r2SCAN predicts that N bound to the Ta vacancy in AlCTa2 (P6_3/mmc) (N with 3 Al and 1 Ta neighbors) has an energy quantum of the softest of the three localised nitrogen vibrations with the host held fixed of 60 meV, an intermediate ħω of the three localized N modes in a rigid host lattice of 83 meV and a highest vibrational mode energy ħω of N (host atoms fixed) of 83 meV.